First-principles data

According to HSE06, Cs4NbAlSb4 (I222) has a theoretical smallest direct gap of 0.75 eV and a theoretical Eg^SOC of 0.69 eV. At the r2SCANh level, CaZnWO5 (C2/m) shows a theoretical smallest direct gap of 4.34 eV, a theoretical Eg^SOC of 4.32 eV, a ρ of 4.55 g cm⁻³ and a ΔE vs. competing phases of 149 meV/atom.